DFT results

GGA-PBEsol predicts that orthorhombic BaBi2O4 (Cmcm) has a calculated bandgap of 1.05 eV.

GGA-PBEsol predicts that monoclinic Sr4GeTeI2 (P2/m) has a lowest zone-center optical phonon frequency (negative if imaginary) of 37.91 cm-1.

PET-OMat-S (machine-learned potential) gives K3VO4 (I-42m) (+2% biaxial strain in the (001) plane, other dimensions held) a total energy per atom referenced to zero strain of 3.495 meV/atom and a ⟨σ_∥⟩ (tension positive) of 1.276 GPa.

GGA-PBEsol predicts that tetragonal SrTa2Pt2 (I4/mmm) has a ρ_0λ within the basal plane of 17.50 10⁻¹⁶ Ω m², a c-axis resistivity scaling figure of merit (ρ_0λ) of 14.92 10⁻¹⁶ Ω m², a Voigt-Reuss-Hill Poisson ratio ν_VRH of 0.331, a longitudinal acoustic velocity (polycrystalline average) of 3.832 km s⁻¹, a speed of sound (shear waves, polycrystal) of 1.928 km s⁻¹ and a Debye temperature Θ_D from the average sound velocity of 231.2 K.

r²SCAN predicts that monoclinic Cs2TiF4Cl2 (C2/m) (pressurized to 2 GPa) has a lowest zone-center optical phonon frequency (negative if imaginary) of 44.17 cm-1.

HSE06 gives HfNbN2 (Pmmn) a calculated bandgap of 0.00 eV.

r²SCAN gives rhombohedral FrIrF6 (R-3) a net spin moment of 0.25 Bohr magnetons per atom.

GGA-PBEsol predicts that tetragonal Fr2CdH4 (I4/mmm) has a Debye temperature Θ_D from the average sound velocity of 153.0 K.

GGA-PBEsol gives tetragonal MgAg2SiS4 (I-42m) (pressurized to 2 GPa) (remark: without LO-TO splitting) a highest phonon wavenumber at q = 0 (without LO–TO splitting) of 510 cm-1.

AM05 predicts that MgMnPt2 (Pmmm) has a net spin moment of 0.00 Bohr magnetons per atom.

LDA predicts that Ca3MgCu2 (P4/mmm) (-1% biaxial strain in the (100) plane) has a density of states within about 0.2 eV of the Fermi energy of 0.806 states/eV per atom, a total energy per atom referenced to zero strain of 0.977 meV/atom and a ⟨σ_∥⟩ (tension positive) of -0.655 GPa.

HSE06 gives cubic KNaTa2O6 (Fm-3m) (-3% (001) biaxial strain) a volume of 11.9 Å³ per atom.